Simulation summary

Crystal, Symmetry, Functional, Mean atomic volume [Å^3/atom]
Sr2CuGe2O7, "P-42_1m, tetragonal", DFT-HSE06, 15.0
MgAg3Zn3, "P6_3/m, hexagonal", PET-MAD-S 1.6 (machine-learned potential), 16.0
Ti3VC2P2, "P3m1, trigonal", PET-MAD-S 1.6 (machine-learned potential), 12.1
Ni2Cu5, "Immm, orthorhombic", MACE-MPA-0 (machine-learned potential), 11.7
CoCu5, "Pm, monoclinic", PET-OMat-S (machine-learned potential), 11.7
MgV4AlC2, "P-6m2, hexagonal", PET-OMat-S (machine-learned potential), 12.7
RbKZrCl6, "I-4, tetragonal", DFT-PBEsol, 28.6
NbMo5, "C2/m, monoclinic", PET-OMAD-S (machine-learned potential), 15.6